| crystal | space group | case | method | remark | result |
|---|---|---|---|---|---|
| AgPtBa₆ | P3̄1c, trigonal | - | DFT-r2SCAN | - | electric field gradient (EFG) Vzz at silver nuclei 0.84 ×10²¹ V/m²; η of the EFG at Ag 0.00 |
| PtCr₄W | F4̄3m, cubic | - | DFT-r2SCAN | The state that began with all its spins parallel has lost its moments, and lies 2.4 meV per spin above this order in r2SCAN, which is far less than parallel spins do in the model. So its spins don't follow the model, and none of these values can be relied on | TMF 233 K |
| Mg₂SiO₄ | P3̄m1, trigonal | Cl_O, site 6i at 0.19 0.81 0.22, in the growth that favours it most | r²SCAN with HSE06 band edges | - | formation energy for EF in the middle of the band gap 1.43 eV |
| NH₆O₂F | Pnma, orthorhombic | - | r²SCAN+rVV10 shifted to the HSE06 gap | - | photon energy hν at the 10 per micron onset of direct absorption 9.73 eV |
| Bi₂Pt₂Pd₃ | C2/m, monoclinic | - | DFT-r2SCAN | - | electric field gradient (EFG) Vzz at platinum nuclei -6.21 ×10²¹ V/m²; η of the EFG at Pt 0.03 |
| In₂CaP₂ | P6₃/mmc, hexagonal | Vac_P | DD-RSH-CAM | - | (2-/3-) triple acceptor level above the valence band 1.10 eV; (2-/3-) triple acceptor level below the conduction band 0.07 eV |
| Ga₂MnTeSe₃ | P1, triclinic | - | r²SCAN+rVV10 | - | rms displacement of Te along the a axis at 298 K 0.108 angstrom; rms vibrational amplitude of Te in the b direction at 298 K 0.110 angstrom; Te c-axis RMS displacement at 298 K 0.116 angstrom; rms displacement of Se along the a axis at 298 K 0.111 angstrom; rms vibrational amplitude of Se in the b direction at 298 K 0.111 angstrom; Se c-axis RMS displacement at 298 K 0.105 angstrom |
| VRhPd | Cmcm | - | r²SCAN + SOC | - | magnetocrystalline anisotropy energy per unit volume 0.20 MJ/m³; magneto-crystalline anisotropy energy E_MCA 0.053 meV per magnetic atom |